{"formula": "theta-aluminium oxide", "case": "Mg(Al)-N(O) complex, charge +1, spin 1/2, on the O site with 3 Al at a mean 1.83 Å and the Al site with 6 O at a mean 1.93 Å, about C1 symmetry, nucleus: Al with 3 O at 1.72 to 1.76 Å and 1 N at 1.91 Å, 1.91 Å from the atom with the most spin", "xc": "r²SCAN on HSE06 geometries", "remark": "the isotropic part lacks core polarization", "a_iso(²⁷Al) [MHz]": -26.4, "²⁷Al anisotropic hyperfine constant b (A∥ = a + 2b) [MHz]": 1.27}
{"formula": "aluminum nitride (AlN)", "case": "Mn(Al), charge +2, spin 1, about C3v symmetry, nucleus: Al with 4 N at 1.86 to 2.00 Å, 3.1 Å from the atom with the most spin, mean of 3 alike", "xc": "HSE06", "remark": "the isotropic part lacks core polarization", "a_iso(²⁷Al) [MHz]": 7.37, "²⁷Al anisotropic hyperfine constant b (A∥ = a + 2b) [MHz]": 1.15}